Relaxed structures from a DFT study of these cases:
- an O vacancy with added N near the interface of Al2O3 on In0.5Ga0.5As(110)
- an O vacancy near the interface of Al2O3 on In0.5Ga0.5As(110)

They can include metastable forms and reference structures, such as a clean host or a free molecule. Learned potentials proposed many of the starting structures, and made any amorphous part.

A periodic cell (Al60As54Ga30H4In24NO89, charge -1), relaxed in r2SCAN:
262
Lattice="11.849 0 0 0 12.4576 0 0.4713 -0.3127 30.4117" pbc="T T T"
As 1.606 4.064 0.161
As 1.598 8.176 0.202
As 7.368 8.234 0.166
As 7.833 4.108 0.407
As 1.575 12.346 0.352
Ga 3.056 6.124 0.491
Ga 9.094 1.87 0.619
Ga 8.906 6.428 0.652
Ga 8.935 10.026 0.704
As 7.728 12.262 0.799
Ga 2.69 2.01 0.87
Ga 2.703 10.234 0.857
H 8.512 12.278 2.095
In 0.196 4.075 2.378
In 6.1 4.104 2.466
In 0.248 8.169 2.452
In 6.05 8.156 2.452
In 0.136 12.295 2.539
As 10.46 1.976 2.642
As 4.421 2.063 2.605
As 4.418 6.108 2.572
As 10.413 6.149 2.572
As 4.391 10.196 2.628
As 10.41 10.186 2.65
In 5.818 12.35 2.687
As 7.621 4.042 4.613
As 1.665 4.06 4.592
Ga 8.996 6.123 4.641
As 1.716 8.159 4.63
As 7.589 8.174 4.596
Ga 3.04 1.997 4.696
Ga 8.963 1.956 4.657
Ga 3.105 6.093 4.659
Ga 3.049 10.246 4.717
Ga 8.95 10.247 4.656
As 1.707 12.338 4.651
As 7.561 12.338 4.675
As 10.319 1.947 6.734
In 6.027 4.026 6.721
In 11.92 4.028 6.683
As 4.414 6.089 6.741
As 10.323 6.103 6.727
In 6.012 8.165 6.709
In 11.922 8.178 6.676
As 10.324 10.262 6.7
In 11.929 12.339 6.708
As 4.397 1.968 6.767
As 4.421 10.252 6.763
In 5.999 12.348 6.791
Ga 8.968 1.947 8.836
Ga 3.001 1.966 8.835
As 1.623 4.029 8.802
As 7.602 4.018 8.822
Ga 3.01 6.095 8.785
Ga 8.964 6.1 8.818
As 1.645 8.176 8.772
As 7.602 8.175 8.794
Ga 3.021 10.248 8.814
Ga 8.958 10.261 8.767
As 1.657 12.331 8.798
As 7.591 12.338 8.86
As 4.401 6.082 10.817
As 10.283 10.255 10.827
In 5.964 -0.102 10.941
As 10.286 1.939 10.942
As 4.356 1.956 10.91
In 5.987 3.999 10.906
In 11.897 4.011 10.923
As 10.289 6.09 10.914
In 5.99 8.158 10.878
In 11.898 8.177 10.866
As 4.415 10.243 10.852
In 11.903 12.328 10.879
Ga 8.809 10.291 12.823
Ga 3.06 6.097 12.881
As 1.692 8.171 12.903
As 1.742 12.297 12.901
Ga 8.887 1.919 13.038
Ga 3.045 1.958 13.038
As 1.684 4.036 12.981
Ga 8.847 6.061 12.963
As 7.512 8.158 12.999
Ga 3.109 10.225 12.951
As 7.45 -0.106 13.082
As 7.486 3.986 13.054
In 11.742 8.197 14.817
As 10.185 10.247 14.776
In 11.821 12.262 14.791
As 10.411 1.949 15.016
As 4.325 6.09 14.992
As 10.25 6.068 14.977
In 11.926 4.052 15.06
As 4.423 10.272 15.064
As 4.326 1.915 15.209
In 5.925 4.005 15.236
In 5.954 8.153 15.16
In 6.122 -0.088 15.456
Ga 2.518 6.345 16.66
Ga 2.691 9.923 16.785
As 7.921 3.822 17.013
Ga 9.014 10.265 16.96
As 1.544 12.186 16.964
Ga 2.671 2.024 17.074
Ga 8.905 6.076 17.069
As 1.014 8.171 17.084
As 1.373 4.197 17.344
As 7.546 8.153 17.273
Ga 9.614 1.639 17.386
As 7.799 -0.083 17.486
N 10.46 10.024 18.13
H 3.407 9.627 18.205
O 3.511 6.67 18.266
H 7.216 3.867 18.36
O 10.637 2.889 18.532
Al 11.455 11.467 18.492
O 10.639 0.499 18.857
O 3.345 1.559 18.855
O 9.933 5.719 18.928
O 5.024 4.158 19.081
Al 11.225 4.497 19.138
Al 2.231 0.129 19.359
Al 3.836 5.381 19.394
Al 3.836 7.99 19.415
O 5.515 12.218 19.427
O 5.171 9.102 19.5
Al 7.005 8.691 19.713
Al 10.152 9.186 19.652
O 0.819 11.202 19.765
Al 11.195 1.816 19.927
Al 4.115 2.746 19.932
O 8.806 8.072 19.94
O 2.847 4.141 20.209
O 7.199 10.352 20.196
Al 5.059 10.758 20.186
O 1.139 1.382 20.26
Al 6.313 4.157 20.327
Al 8.967 6.358 20.275
O 2.32 8.398 20.345
O 3.235 11.292 20.277
O 6.055 2.437 20.429
O 0.75 5.743 20.424
O 4.535 6.647 20.438
Al 6.331 0.728 20.531
O 7.358 5.592 20.48
Al 1.936 10.139 20.558
O 11.427 8.531 20.739
O 10.995 3.663 20.773
Al 0.907 7.404 20.944
O 9.998 10.553 20.884
O 8.041 0.468 21.074
Al 8.386 11.156 21.124
O 6.732 8.031 21.442
Al 1.713 4.655 21.455
O 10.631 1.178 21.605
O 3.647 2.155 21.605
Al 5.919 6.455 21.556
Al 1.954 1.829 21.743
O 5.47 4.622 21.84
O 9.826 6.063 21.866
O 5.45 0.48 22.036
Al 11.231 9.969 22.023
O 5.09 10.31 22.009
Al 8.974 1.433 22.192
Al 10.201 4.303 22.207
O 1.228 10.012 22.18
O 1.237 3.238 22.481
O 8.764 3.186 22.581
Al 6.549 9.406 22.55
O 2.658 5.488 22.698
O 7.891 10.58 22.711
O 0.626 7.111 22.753
O 1.494 0.534 22.892
Al 11.547 0.458 22.936
Al 4.945 2.009 22.915
Al 10.686 7.218 23.021
Al 4.816 11.682 23.119
O 5.204 6.653 23.153
Al 4.366 5.08 23.279
O 10.506 8.931 23.274
O 11.083 11.314 23.32
O 11.182 4.451 23.667
Al 1.992 9.719 23.727
O 8.988 0.555 23.75
O 6.492 1.999 23.932
Al 2.015 6.656 23.927
O 2.918 8.239 23.854
O 4.343 3.464 23.983
O 4.146 0.791 24.078
Al 7.639 3.32 24.101
O 3.232 10.965 24.106
O 11.326 1.639 24.239
Al 0.576 3.082 24.212
O 6.141 8.799 24.169
O 6.181 11.685 24.219
Al 7.931 11.569 24.256
Al 2.411 0.591 24.431
Al 4.569 7.718 24.381
O 6.996 4.787 24.642
O 10.155 6.733 24.626
Al 10.746 10.126 24.654
O 2.122 2.278 24.906
O 3.627 6.069 24.899
O 0.742 9.78 24.947
Al 9.776 1.441 25.107
O 8.927 10.36 25.076
Al 11.267 5.37 25.237
Al 5.895 0.657 25.269
O 8.907 2.963 25.318
O 0.944 6.423 25.401
Al 3.735 2.851 25.515
O 12.129 3.864 25.801
O 7.605 0.313 25.918
Al 6.584 8.558 25.877
Al 3.348 11.041 25.933
O 2.134 -0.128 26.021
O 7.557 7.055 26.057
O 4.856 8.204 26.126
Al 9.308 7.052 26.157
O 4.97 1.821 26.34
Al 6.891 5.351 26.265
O 4.916 11.516 26.368
O 10.825 10.311 26.467
Al 3.824 5.649 26.619
O 3.025 4.029 26.697
O 10.169 1.415 26.801
O 10.238 5.661 26.754
O 2.565 9.737 26.826
Al 0.708 9.957 26.797
Al 9.016 10.095 26.855
O 7.148 9.836 26.959
Al 9.02 3.07 27.112
O 5.413 5.452 27.06
Al 1.224 6.822 27.146
Al 1.358 3.688 27.196
O 9.479 8.361 27.322
O 2.94 6.983 27.441
O 7.778 4.334 27.455
Al 3.778 8.585 27.514
O 12.203 8.28 27.605
Al 7.895 0.318 27.666
Al 5.761 10.753 27.725
Al 1.809 0.367 27.77
O 0.977 2.005 27.774
O 0.779 5.265 27.937
O 0.566 11.504 27.953
O 9.09 11.498 27.997
Al 4.96 1.238 28.098
Al 11.123 1.861 28.204
O 8.056 1.983 28.162
O 6.283 -0.102 28.339
O 10.426 3.503 28.278
Al 10.892 5.206 28.339
O 3.391 0.61 28.351
O 4.756 9.586 28.515
Al 10.716 8.25 28.636
Al 10.767 11.489 28.746
Al 6.993 3.326 28.803
O 5.466 2.611 28.998
O 10.55 6.593 29.358
O 10.723 0.724 29.469
O 10.612 9.825 29.482
H 4.587 5.821 29.746

A periodic cell (Al60As54Ga30H4In24NO89, net moment 1 μB), relaxed in r2SCAN:
262
Lattice="11.849 0 0 0 12.4576 0 0.4713 -0.3127 30.4117" pbc="T T T"
As 1.596 4.055 0.163
As 1.59 8.167 0.205
As 7.363 8.232 0.163
As 7.834 4.107 0.409
As 1.565 12.335 0.352
Ga 3.046 6.115 0.493
Ga 9.091 1.871 0.624
Ga 8.903 6.431 0.655
Ga 8.929 10.027 0.703
As 7.723 12.262 0.795
Ga 2.675 2 0.874
Ga 2.692 10.226 0.865
H 8.503 12.273 2.094
In 0.182 4.065 2.377
In 6.041 8.144 2.446
In 6.092 4.092 2.46
In 0.238 8.16 2.452
In 0.124 12.284 2.537
As 4.412 2.052 2.606
As 4.409 6.095 2.575
As 10.404 6.141 2.579
As 4.383 10.184 2.633
As 10.451 1.965 2.652
As 10.4 10.175 2.654
In 5.808 12.338 2.678
As 1.654 4.043 4.592
As 7.61 4.024 4.614
Ga 8.983 6.105 4.641
As 1.708 8.142 4.631
As 7.578 8.156 4.596
Ga 8.95 1.938 4.662
Ga 3.027 1.979 4.692
Ga 3.094 6.075 4.659
Ga 3.037 10.229 4.717
Ga 8.937 10.229 4.655
As 1.696 12.321 4.651
As 7.55 12.32 4.672
As 10.306 1.923 6.746
In 6.014 4.003 6.716
In 11.905 4.004 6.678
As 4.401 6.064 6.746
As 10.31 6.079 6.731
In 5.998 8.14 6.702
In 11.908 8.153 6.669
As 10.31 10.238 6.704
In 11.915 12.314 6.702
As 4.385 1.944 6.767
As 4.409 10.227 6.766
In 5.984 12.324 6.779
Ga 2.986 1.937 8.826
Ga 8.95 1.916 8.843
As 1.607 3.998 8.802
As 7.588 3.987 8.824
Ga 2.995 6.064 8.783
Ga 8.947 6.069 8.814
As 1.631 8.145 8.769
As 7.585 8.143 8.794
Ga 3.006 10.217 8.807
Ga 8.942 10.228 8.764
As 1.644 12.301 8.795
As 7.579 12.306 8.853
As 4.382 6.041 10.824
As 10.272 10.219 10.829
As 4.342 1.921 10.906
In 5.973 3.964 10.901
In 11.879 3.978 10.915
As 10.273 6.054 10.915
In 5.973 8.117 10.87
In 11.882 8.136 10.852
As 4.398 10.203 10.851
In 5.943 12.317 10.914
In 11.89 12.292 10.868
As 10.272 1.901 10.962
Ga 8.798 10.242 12.814
Ga 3.053 6.046 12.889
As 1.675 8.116 12.895
Ga 3.078 10.171 12.93
As 1.728 12.258 12.896
Ga 3.019 1.928 13.014
Ga 8.863 1.883 13.044
As 1.653 3.992 12.988
Ga 8.848 6.025 12.966
As 7.506 8.117 12.992
As 7.482 3.953 13.055
As 7.435 12.307 13.062
In 11.751 8.139 14.82
As 10.19 10.202 14.765
In 11.833 12.215 14.8
As 4.34 6.05 14.996
As 10.247 6.017 14.991
As 10.391 1.883 15.056
In 11.925 4.007 15.089
As 4.368 10.174 15.056
As 4.296 1.913 15.194
In 5.945 3.959 15.233
In 5.974 8.102 15.154
In 5.958 -0.156 15.32
Ga 2.545 6.342 16.663
Ga 2.65 9.904 16.804
Ga 9.046 10.094 16.944
As 1.542 12.195 16.972
Ga 2.681 2.038 17.084
As 7.933 3.77 17.067
Ga 8.964 6.019 17.115
As 0.998 8.138 17.101
As 7.856 -0.159 17.167
As 1.404 4.207 17.347
As 7.55 8.066 17.288
Ga 9.668 1.747 17.448
N 10.465 10.052 18.148
H 3.409 9.599 18.203
O 3.54 6.693 18.26
H 7.231 3.812 18.41
Al 11.444 11.509 18.509
O 10.734 2.949 18.551
O 10.604 0.556 18.853
O 3.377 1.573 18.859
O 9.967 5.732 18.942
O 5.051 4.183 19.087
Al 11.309 4.563 19.202
Al 2.244 0.159 19.356
Al 3.871 5.415 19.399
Al 3.869 8.026 19.398
O 5.662 12.236 19.37
O 5.217 9.135 19.473
Al 7.043 8.703 19.719
Al 10.173 9.206 19.672
O 0.84 11.242 19.766
Al 4.129 2.78 19.936
O 8.838 8.079 19.943
Al 11.22 1.861 19.954
O 7.292 10.371 20.13
Al 5.111 10.795 20.145
O 2.866 4.178 20.203
O 3.282 11.319 20.225
O 1.159 1.412 20.259
Al 6.333 4.181 20.345
Al 8.993 6.37 20.29
O 2.344 8.42 20.332
O 6.075 2.462 20.437
O 0.748 5.746 20.41
O 4.568 6.688 20.431
O 7.382 5.612 20.486
Al 1.971 10.168 20.544
Al 6.356 0.76 20.553
O 11.458 8.552 20.735
O 11.01 3.678 20.803
Al 0.931 7.42 20.936
O 10.042 10.583 20.889
O 8.066 0.488 21.07
Al 8.422 11.172 21.125
O 6.758 8.061 21.443
Al 1.738 4.673 21.464
O 10.652 1.19 21.609
O 3.66 2.189 21.604
Al 5.938 6.485 21.563
Al 1.971 1.851 21.752
O 5.482 4.653 21.84
O 9.849 6.076 21.876
O 5.428 0.488 22.009
Al 11.27 9.988 22.029
O 5.131 10.336 21.969
Al 8.995 1.448 22.203
Al 10.211 4.318 22.233
O 1.267 10.037 22.17
O 1.256 3.261 22.486
O 8.778 3.199 22.588
Al 6.566 9.425 22.563
O 2.686 5.512 22.692
O 0.65 7.115 22.74
O 7.911 10.596 22.701
Al 11.565 0.472 22.945
O 1.513 0.551 22.891
Al 4.952 2.021 22.922
Al 10.711 7.229 23.03
Al 4.822 11.686 23.106
O 5.227 6.676 23.158
Al 4.391 5.1 23.292
O 10.534 8.944 23.267
O 11.111 11.326 23.324
O 11.201 4.469 23.681
Al 2.014 9.728 23.726
O 9.014 0.565 23.754
O 6.506 1.997 23.912
Al 2.035 6.667 23.931
O 2.935 8.247 23.852
O 4.359 3.477 23.984
O 4.157 0.795 24.07
Al 7.643 3.323 24.108
O 3.266 10.96 24.097
O 11.347 1.657 24.241
Al 0.595 3.102 24.223
O 6.15 8.822 24.174
O 6.195 11.694 24.192
Al 7.946 11.585 24.262
Al 2.424 0.615 24.435
Al 4.584 7.733 24.388
O 6.994 4.79 24.643
O 10.177 6.752 24.634
Al 10.762 10.135 24.653
O 2.142 2.299 24.907
O 3.647 6.078 24.9
O 0.761 9.789 24.941
Al 9.799 1.457 25.111
O 8.941 10.365 25.069
Al 5.888 0.637 25.279
O 8.916 2.971 25.32
Al 11.286 5.385 25.252
O 0.963 6.439 25.403
Al 3.753 2.874 25.524
O 12.149 3.879 25.813
O 7.61 0.306 25.911
Al 6.6 8.569 25.882
Al 3.367 11.052 25.927
O 2.149 -0.12 26.012
O 7.573 7.066 26.051
O 4.872 8.215 26.129
Al 9.324 7.066 26.164
O 4.98 1.828 26.336
Al 6.905 5.363 26.266
O 4.939 11.536 26.35
O 10.84 10.316 26.459
Al 3.839 5.664 26.627
O 3.039 4.045 26.706
O 10.183 1.429 26.804
O 10.253 5.674 26.761
O 2.582 9.752 26.82
Al 0.722 9.968 26.794
Al 9.033 10.107 26.852
O 7.163 9.85 26.957
Al 9.034 3.083 27.115
O 5.429 5.467 27.065
Al 1.373 3.702 27.214
Al 1.239 6.838 27.154
O 9.491 8.374 27.328
O 2.954 6.999 27.443
O 7.793 4.349 27.455
Al 3.792 8.601 27.514
O 12.216 8.295 27.607
Al 7.908 0.329 27.66
Al 5.777 10.77 27.721
Al 1.819 0.374 27.767
O 0.99 2.013 27.775
O 0.792 5.282 27.945
O 0.573 11.515 27.948
O 9.107 11.511 27.992
Al 4.969 1.251 28.099
Al 11.135 1.873 28.212
O 8.062 1.995 28.153
O 6.294 -0.086 28.333
O 3.404 0.608 28.345
O 10.439 3.515 28.282
Al 10.904 5.219 28.348
O 4.768 9.608 28.508
Al 10.729 8.262 28.643
Al 7.001 3.338 28.799
Al 10.778 11.501 28.756
O 5.471 2.628 28.991
O 10.557 6.605 29.365
O 10.73 0.735 29.476
O 10.618 9.837 29.488
H 4.578 5.812 29.749

A periodic cell (Al60As54Ga30H4In24NO89, charge +1), relaxed in r2SCAN:
262
Lattice="11.849 0 0 0 12.4576 0 0.4713 -0.3127 30.4117" pbc="T T T"
As 1.574 4.06 0.17
As 1.569 8.171 0.215
As 7.343 8.237 0.162
As 7.816 4.111 0.405
As 1.544 12.34 0.356
Ga 3.023 6.119 0.5
Ga 9.073 1.875 0.618
Ga 8.885 6.435 0.649
Ga 8.911 10.031 0.7
As 7.705 12.266 0.795
Ga 2.651 2.004 0.879
Ga 2.667 10.232 0.873
H 8.485 12.278 2.094
In 0.155 4.072 2.379
In 6.019 8.149 2.442
In 6.07 4.099 2.451
In 0.213 8.166 2.456
In 0.097 12.289 2.536
As 4.39 2.058 2.611
As 4.386 6.101 2.582
As 10.379 6.148 2.582
As 4.361 10.188 2.641
As 10.426 1.971 2.655
As 10.375 10.181 2.661
In 5.785 12.343 2.669
As 7.583 4.032 4.612
As 1.63 4.05 4.594
Ga 8.957 6.112 4.64
As 1.682 8.15 4.638
As 7.552 8.163 4.598
Ga 8.922 1.946 4.66
Ga 3.001 1.986 4.69
Ga 3.068 6.083 4.663
Ga 3.01 10.237 4.719
Ga 8.909 10.236 4.659
As 1.67 12.328 4.652
As 7.524 12.327 4.673
As 10.278 1.932 6.75
In 5.987 4.011 6.708
In 11.877 4.013 6.674
As 10.282 6.088 6.734
In 5.973 8.146 6.7
In 11.879 8.161 6.669
As 10.281 10.245 6.717
In 11.885 12.322 6.697
As 4.359 1.952 6.768
As 4.375 6.072 6.754
As 4.383 10.233 6.772
In 5.955 12.331 6.772
Ga 2.958 1.945 8.819
Ga 8.919 1.926 8.84
As 1.582 4.005 8.8
As 7.556 3.998 8.824
Ga 2.969 6.069 8.789
Ga 8.923 6.074 8.813
As 7.557 8.147 8.8
As 1.604 8.151 8.773
Ga 2.976 10.221 8.807
Ga 8.91 10.233 8.773
As 1.618 12.308 8.791
As 7.552 12.313 8.854
As 4.341 6.055 10.845
As 10.252 10.222 10.843
As 4.314 1.935 10.903
In 5.945 3.978 10.899
In 11.86 3.984 10.911
As 10.25 6.056 10.917
In 5.946 8.12 10.873
In 11.858 8.135 10.854
As 4.367 10.207 10.855
In 5.903 12.326 10.902
In 11.865 12.295 10.861
As 10.252 1.908 10.959
Ga 8.765 10.237 12.821
Ga 3.017 6.042 12.916
As 1.631 8.128 12.913
Ga 3.053 10.168 12.935
As 1.71 12.263 12.885
Ga 3.005 1.93 13.012
Ga 8.839 1.89 13.03
As 1.622 3.983 12.997
Ga 8.834 6.027 12.965
As 7.483 8.114 12.996
As 7.418 12.312 13.042
As 7.46 3.961 13.054
As 10.148 10.252 14.787
In 11.835 12.23 14.805
In 11.713 8.156 14.858
As 4.322 6.049 15.011
As 10.227 6.023 14.998
As 10.354 1.87 15.059
In 11.897 4.008 15.105
As 4.351 10.165 15.052
As 4.291 1.913 15.191
In 5.939 3.955 15.235
In 5.961 8.096 15.158
In 5.937 12.288 15.297
Ga 2.533 6.337 16.683
Ga 2.646 9.92 16.814
Ga 9.015 10.049 16.992
As 1.534 12.206 16.968
Ga 2.686 2.043 17.086
As 7.929 3.749 17.076
Ga 8.972 5.995 17.135
As 0.992 8.155 17.114
As 7.805 12.251 17.183
As 1.395 4.207 17.348
As 7.537 8.029 17.298
Ga 9.672 1.753 17.478
N 10.469 10.051 18.147
H 3.411 9.628 18.204
O 3.531 6.7 18.269
H 7.217 3.787 18.41
Al 11.448 11.514 18.515
O 10.749 2.952 18.555
O 10.593 0.558 18.857
O 3.389 1.576 18.853
O 9.972 5.729 18.942
O 5.06 4.192 19.087
Al 11.321 4.57 19.22
O 5.73 12.239 19.32
Al 2.253 0.168 19.357
Al 3.883 5.424 19.407
Al 3.882 8.031 19.407
O 5.232 9.142 19.456
Al 7.053 8.698 19.73
Al 10.187 9.2 19.68
O 0.861 11.248 19.755
Al 4.132 2.79 19.935
O 8.848 8.078 19.939
Al 11.224 1.867 19.968
O 7.311 10.373 20.118
Al 5.146 10.803 20.128
O 2.87 4.186 20.196
O 3.31 11.332 20.205
O 1.164 1.418 20.254
Al 9.001 6.369 20.298
O 2.358 8.428 20.332
O 6.082 2.465 20.427
Al 6.338 4.186 20.352
O 0.752 5.746 20.408
O 4.586 6.697 20.429
Al 6.373 0.768 20.546
O 7.39 5.614 20.484
Al 1.995 10.178 20.545
O 11.474 8.554 20.731
O 11.009 3.677 20.807
Al 0.944 7.423 20.942
O 10.056 10.586 20.881
O 8.076 0.489 21.069
Al 8.434 11.17 21.129
O 6.768 8.064 21.447
Al 1.748 4.677 21.468
O 10.655 1.189 21.611
O 3.662 2.194 21.596
Al 5.947 6.487 21.572
Al 1.973 1.855 21.754
O 5.487 4.657 21.841
O 9.856 6.076 21.877
O 5.145 10.335 21.95
O 5.415 0.476 21.973
Al 11.281 9.989 22.03
Al 8.998 1.449 22.21
Al 10.212 4.317 22.241
O 1.279 10.043 22.164
O 1.259 3.266 22.483
O 8.779 3.2 22.588
Al 6.571 9.426 22.573
O 2.697 5.516 22.69
O 0.657 7.113 22.739
O 7.92 10.594 22.699
O 1.515 0.551 22.886
Al 4.953 2.015 22.915
Al 11.567 0.471 22.95
Al 10.719 7.227 23.038
Al 4.82 11.68 23.092
O 5.234 6.678 23.162
Al 4.402 5.099 23.303
O 10.539 8.942 23.26
O 11.115 11.324 23.322
O 11.206 4.471 23.684
Al 2.017 9.724 23.727
O 9.023 0.563 23.757
O 6.509 1.987 23.888
Al 2.042 6.664 23.936
O 2.938 8.243 23.851
O 4.361 3.471 23.98
O 4.158 0.785 24.051
Al 7.636 3.318 24.109
O 3.272 10.952 24.09
O 11.352 1.661 24.241
Al 0.6 3.105 24.226
O 6.149 8.825 24.178
O 6.197 11.692 24.172
Al 7.948 11.586 24.267
Al 2.427 0.617 24.43
Al 4.586 7.734 24.392
O 6.975 4.782 24.642
O 10.18 6.753 24.638
Al 10.761 10.131 24.652
O 2.147 2.299 24.901
O 3.652 6.074 24.903
O 0.76 9.784 24.937
Al 9.805 1.463 25.112
O 8.94 10.36 25.067
Al 5.877 0.617 25.279
O 8.912 2.971 25.318
Al 11.288 5.386 25.259
O 0.967 6.438 25.405
Al 3.754 2.879 25.524
O 12.151 3.878 25.816
O 7.602 0.296 25.905
Al 6.601 8.567 25.885
Al 3.368 11.05 25.921
O 2.15 -0.122 26.004
O 7.573 7.063 26.047
O 4.873 8.212 26.132
Al 9.324 7.065 26.169
O 4.974 1.82 26.327
Al 6.901 5.362 26.265
O 4.944 11.536 26.338
O 10.84 10.314 26.456
Al 3.84 5.665 26.634
O 3.038 4.045 26.708
O 10.182 1.433 26.806
O 10.254 5.674 26.764
O 2.581 9.751 26.816
Al 0.721 9.967 26.793
Al 9.033 10.106 26.852
O 7.163 9.85 26.958
Al 9.032 3.084 27.116
O 5.429 5.465 27.071
Al 1.372 3.704 27.219
Al 1.238 6.839 27.157
O 9.489 8.375 27.332
O 2.954 7 27.447
O 7.792 4.35 27.451
Al 3.791 8.602 27.513
O 12.215 8.296 27.612
Al 7.904 0.329 27.655
Al 5.776 10.77 27.718
Al 1.816 0.374 27.758
O 0.989 2.013 27.776
O 0.79 5.283 27.949
O 0.57 11.517 27.947
O 9.106 11.513 27.989
Al 4.963 1.248 28.096
O 8.055 1.995 28.148
Al 11.133 1.875 28.216
O 6.29 -0.085 28.328
O 3.4 0.598 28.343
O 10.436 3.516 28.288
Al 10.901 5.22 28.353
O 4.763 9.613 28.505
Al 10.727 8.264 28.646
Al 6.99 3.339 28.789
Al 10.775 11.503 28.758
O 5.46 2.63 28.983
O 10.548 6.606 29.371
O 10.72 0.738 29.48
O 10.609 9.839 29.494
H 4.556 5.817 29.759
